Calculated properties

near-surface N migration away from the bulk at Al-terminated θ-CuAl2(001), θ_N = 5.5 nm⁻² (4 atoms/cell), least-bound atom, IS: lowest minimum at depth 2.15–4.3 Å, FS: lowest subsurface minimum at depth ≤ 2.15 Å, rest of the adlayer still adsorbed
functional: RPBE + harmonic transition-state theory on rescaled rev-vdW-DF2 geometries and vibrations
remark: not checked against measurements
log₁₀[k(200 °C)/s⁻¹]: 2.5
log₁₀[k(300 °C)/s⁻¹]: 4.3
log₁₀[k(400 °C)/s⁻¹]: 5.6

oxygen vacancy in amorphous indium–gallium oxide (In:Ga atomic ratio 1:2), Fermi energy at E_C, chemical potential set by ½O2
functional: r²SCAN
remark: a learned potential made the glass; not checked against measurements
standard deviation over samples of the lowest formation energy plus long-range migration barrier, charge +2: 0.29 eV